First-principles data

| compound | space group | system | method | remark | result | experiment |
|---|---|---|---|---|---|---|
| monoclinic Ga₇P₆Sb | Cm | - | evGW0@r2SCAN | - | calculated smallest direct gap 1.704 eV | - |
| tetragonal FeCo₂Ni | I4/mmm | - | r2SCAN | - | density of states within about 0.2 eV of the Fermi level 0.731 states/eV per atom; mean Fermi velocity 4.098 10⁵ m/s; spin polarisation near the Fermi level -64.16 %; largest spin moment on one atom 2.867 μB | - |
| trigonal TiNi₂Si₆ | P3̄m1 | - | r2SCAN | - | lattice constant a 3.696 Å; lattice constant c 10.70 Å; density 4.379 g/cm³; mean distance to the nearest neighbour 2.340 Å; shortest distance from Ti to its first shell of neighbours 2.598 Å; longest distance from Ti to its first shell of neighbours 2.737 Å | - |
| willemite-II Si₃N₄ | - | +1.5% (001) biaxial strain | PBEsol | - | electron effective mass 0.57 electron masses | Si3N4 (amorphous): electron mass = 0.5 m_e (film, approximate value) |
| CuInSn | P4/nmm | - | r2SCAN | - | volume 21.4 Å³ per atom | - |
| monoclinic SrMg₄O₅ | C2/m | +1.5% (001) biaxial strain | r2SCAN | - | hole mass (harmonic mean over directions) 0.961 m_e; energy relative to the unstrained cell 3.401 meV/atom; mean in-plane stress, positive in tension 3.250 GPa | - |
| Sb2O3 | P-421c | - | HSE06 | - | electron effective mass 0.45 electron masses | - |
| orthorhombic FeIn₂ | Fddd | - | PBEsol | not the ground state | magnetic moment 0.61 μB per atom | - |
| trigonal BaFeSbO₆ | P312 | ISPIN = 1 | PBEsol | - | energy relative to the ferromagnetic start 951.8 meV per Fe atom | - |
| triclinic CrPtF₆ | P1̄ | - | HSE06 | - | largest spin moment on one atom 2.516 μB | - |
| triclinic Ni₅S | P1̄ | in the unit cell of Pd₅S | HISS | doubtful: the cells may differ in a second way, such as a distortion that only some of them made, so their differences needn't come from the stated change | magnetic moment 0.72 μB per atom | - |
| tetragonal Y₃PdLi₂ | P4/mmm | - | PBEsol | - | density of states within about 0.2 eV of the Fermi level 1.029 states/eV per atom | - |
| WSn4S8Se2 | P3m1 | - | HSE06 | doubtful: it includes the strain energy of another functional's geometry | formation energy -0.34 eV per atom | - |
| cubic TaCoSi | F4̄3m | in the unit cell of WCoSi | PBEsol | - | magnetic moment 0.00 μB per atom | - |
| tetragonal NbVNi₁₂In₂ | I4/mmm | - | r2SCAN | - | formation energy -0.18 eV per atom | - |
| tetragonal Fe₅RhPd₂ | I4/mmm | - | PBEsol | - | magnetic moment 1.92 μB per atom | - |